oxygen vacancy with an added nitrogen atom near the interface of monoclinic HfO2(001) deposited on amorphous SiO2, distance to interface 2 = 0.5 Å, in m-HfO2 / DFT-HSE06 (remark: one site in one model) / net spin moment of the cell at charge 0 1 μB / distance from the N atom to its nearest bonded neighbor, Si, in the 0 charge state 1.763 Å / IAO charge on the nitrogen atom (q = 0) -0.74 e / Hirshfeld spin moment of the N atom carrying the most spin, charge state 0 0.74 μB
surface reaction SiI3N(C(CH3)(NCH3))(CH3)(ads) → Me-amd(ads) + SiI3(ads) on CoSi2(110) (Co/Si termination), Me-amd: N,N'-dimethylacetamidinate / harmonic transition-state theory on optB88-vdW//rev-vdW-DF2 (remark: the same calculation in rev-vdW-DF2 missed its lab check on barriers; the saddle is mainly another motion than the bond's breaking; further bonds break past the saddle) / 300 °C reverse rate constant per site at unit coverages, log10(k/s⁻¹) -8.6 / log10 γ at 300 °C, γ = reaction probability per gas-surface collision -1.4
Al diffusion along the coincidence interface of Ru(0001) with Ti-terminated TiN(111), 16:13 supercell match, relative rotation 13.9°, with the strain (0.3% and 0.3%) applied to TiN / RPBE (remark: the same calculation in r2SCAN missed its lab check; an idealized interface) / activation energy for diffusion along [2-1-10] (including any defect formation energy) 3.43 eV / activation energy for diffusion along [01-10] (including any defect formation energy) 3.43 eV / change in diffusion activation energy from bulk to boundary (direction of lowest activation energy) -1.01 eV / lowest grain-boundary diffusion activation energy relative to bulk, including the segregation energy -1.26 eV
slab model of the monoclinic Hf0.5Zr0.5O2 (001) surface (P21/c, free-standing, 6 cation layers), Hf/Zr planar ordering, 2×1 surface supercell, bare, 2 Nd_Hf and 1 V_O per 53 Å² cell, dopants in the outermost cation layer at the face that was at the lower vacuum level before doping / one-shot HSE06 on r2SCAN+rVV10 orbitals and geometries (remark: not checked against measurements; includes a lasting rearrangement of the host; the k-mesh can miss a band edge; 4f levels left out) / ionisation energy at the face with the higher vacuum level before doping 8.86 eV / E_vac − E_VBM at the face with the lower vacuum level before doping 6.95 eV / χ at the face whose vacuum level was higher before doping 3.56 eV / EA of the face with the lower vacuum level before doping 1.65 eV / calculated E_gap (counting any surface states) 5.3 eV
SnO2(110) (rutile), hydroxylated, with 4.7 terminal OH/nm² and 4.7 bridging OH/nm², C atom (in C2F3O2; bonded to 3 F and C) of the adsorbed product of the step OH* + CF3COOH → O2CCF3* + H2O, coverage = 0.78/nm2 / r2SCAN ΔSCF on r2SCAN+rVV10 geometries (remark: not checked against measurements; the product may have lower forms) / C 1s binding energy minus that of C bonded to 3 F and C in gaseous CF3COOH -1.89 eV / ΔBE_initial-state(C 1s) vs. C bonded to 3 F and C in CF3COOH(g) -0.68 eV / C 1s final-state shift vs. C with 3 F and one C as nearest neighbors in CF3COOH vapor -1.21 eV
amorphous organosilica (SiCOH) with a quarter of its siloxane linkages replaced by Si-CH2-Si (represented by Si32C16O48H32), reaction Si-C + CH3OH → Si-OCH3 + H-C of one molecule with one Si-C bond, for one 1.84 Å Si–C bond selected for low product energy, attacked Si coordinated by 3 O and 1 C, leaving C by 2 H and 2 Si, at 106°, 111° and 117° to the breaking bond / transition-state theory on r2SCAN+rVV10 (remark: not checked against measurements; the glass is a bond-switching model; no tunnelling or back reaction) / log10(A/s⁻¹) at 25 °C (ZPE term included in A) 13.1 / log10 rate coefficient (s⁻¹, molecule already at the bond, 400 °C) -5.1 / lg r at 400 °C (reaction frequency r per bond in s⁻¹, gas uptake equilibrated at 1 bar) -7.9 / log10(A/s⁻¹) at 400 °C (ZPE term included in A) 12.0 / log10 rate coefficient (s⁻¹, molecule already at the bond, 900 °C) 1.9 / lg r at 900 °C (reaction frequency r per bond in s⁻¹, gas uptake equilibrated at 1 bar) -2.6
α-cristobalite SiO2(101) with 2.4 OSiMe3 and 2.4 OH per nm², C atom (in a molecule with no bond to the surface; bonded to 3 H and N; C-N 1.45 Å; one of 7 alike) of intact adsorbed Sn(NMe2)4, coverage 0.61 per nm² / r2SCAN ΔSCF on r2SCAN+rVV10 geometries (remark: not checked against measurements; one of several forms of this termination; at best metastable, as a reacted form is lower) / XPS chemical shift of C 1s relative to carbon bonded to 3 H and N in gaseous tetrakis(dimethylamino)tin -0.50 eV / C 1s core-electron binding-energy shift excluding final-state relaxation, relative to C coordinated by 3 H and N in gas-phase Sn(NMe₂)₄ 0.21 eV / ΔE_FS, final-state part of the C 1s CLS referenced to C bound to 3 H and N in gaseous Sn(N(CH3)2)4 -0.71 eV
decomposition of surface-bound HCOOH to surface-bound HCOO and H on Ru(10-15) with 8.9 coadsorbed O atoms per nm², in-plane cell area 1.35 nm² / r2SCAN+rVV10//rev-vdW-DF2 (remark: the same calculation in rev-vdW-DF2 missed its lab check on clean surfaces' barriers; the layer rearranges into a higher form than its reference, and a lower one may exist; the search may have missed a lower arrangement of the layer) / activation barrier relative to the adsorbed reactant 1.01 eV / transition-state energy relative to the separately adsorbed products 1.34 eV / ΔΔE_TS (covered − clean, each vs. gas phase) 0.82 eV
a-GaZnO (Ga:Zn = 5:1), Ga atom (bonded to 4 O; 3.11 Å from the defect) at interstitial H (charge -1; as a hydroxyl; nearest metals Ga at 2.3 Å, Zn at 2.4 Å, Ga at 2.6 Å, Ga at 3.1 Å and Zn at 3.2 Å) / HSE06 on r2SCAN geometries (remark: such values missed their lab check; a learned potential made the glass; metals trap two of the electrons) / ⁷¹Ga quadrupole coupling constant (C_Q) 13.1 MHz
a-InGaO (In:Ga = 1:5), Ga atom (bonded to 4 O; 3.41 Å from the defect) at an O vacancy holding one H (charge -1; as H on metal; the missing O was bonded to 1 In and 2 Ga; nearest metals Ga at 1.8 Å, In at 2.1 Å, Ga at 2.1 Å, Ga at 3.4 Å and Ga at 3.6 Å) / DFT-r2SCAN (remark: not checked against measurements; a learned potential made the glass; metals trap two of the electrons, and in HSE06 such forms are almost never as stable as charge +1; without the cell's charged background, about 0.2 eV higher per unit of positive charge; with the core hole its sign may differ) / initial-state gallium 1s core-electron binding energy minus its mean value in the film without defects -0.54 eV / defect-induced initial-state shift in the Ga 1s binding energy of the same atom 0.19 eV
polar Pca2₁ phase of HfO2 with 12.5 cat.% Al and 6.25 cat.% Mo, fully relaxed, single Hf26Al4Mo2O64 SQS / r2SCAN+rVV10 / average clamped static dielectric constant 24.2 / static dielectric constant along the long a axis at fixed strain 18.6 / ε_b at fixed strain (static) 27.0 / static relative permittivity ε_r along the polar c-axis at constant strain 26.9
breakdown of Hf(NH2)Br already adsorbed on Hf/N-terminated HfN(100) into HfBr* and NH2* / harmonic transition-state theory on optB88-vdW//rev-vdW-DF2 (remark: the same calculation in rev-vdW-DF2 missed its lab check on barriers) / base-10 logarithm of the forward reaction rate constant in s⁻¹ at 200 °C -3.4 / base-10 logarithm of the forward reaction rate constant in s⁻¹ at 300 °C -0.6 / base-10 logarithm of the forward reaction rate constant in s⁻¹ at 400 °C 1.4 / 300 °C reverse rate constant per site at unit coverages, log10(k/s⁻¹) 11.8